Calculated properties

| formula | system | functional | remark | result |
|---|---|---|---|---|
| the reaction MoH2Cp2* → MoH2(cyclo[CCHCHCHCH])(Cp)* + H* on Mo(110) precovered with 6.8 O per nm² | 1.75 nm² cell | harmonic transition-state theory on r2SCAN+rVV10//rev-vdW-DF2 | the same calculation in rev-vdW-DF2 missed its lab check on clean surfaces' barriers; may be too fast, as any rise to the separated fragments isn't counted | log10 of the reactive uptake coefficient at 300 °C, excluding site blocking by the layer 0.0 |
| interstitial O near the interface of SiO2 with the polar 4H-SiC faces, (0001) and (000-1) | 4.6 Å into the 4H-SiC from interface 1, the Si face, (0001), of 4H-SiC against SiO2, bonded to 1 C + 1 Si at charge 0, bonded to 3 Si at charge -2 | HISS | one site in one model; a metastable level in HSE06; a charge may be bound only by the small cell; the same calculation in HSE06 missed its lab check | (-1/-2) charge transition level above the VBM of 4H-SiC 2.66 eV |